Simulation summary

At the PBEsol level, an In adatom on Hf(0001) shows a distance to the nearest Hf atom (at its lowest site) of 2.95 Å, a height above the clean surface's outermost atom (at its lowest site) of 2.29 Å, a magnitude of its Hirshfeld spin moment (at its lowest site) of 0.00 μB and an energy in the hcp hollow less that in the fcc hollow of -0.136 eV.